Q: What does DFT-PBEsol give for NaSrAu2 (Fm-3m)?
A: The formation energy per atom is -0.47 eV atom⁻¹.

Q: What does DFT-r2SCAN give for B2 LuZn?
A: The formation energy per atom is -0.38 eV atom⁻¹.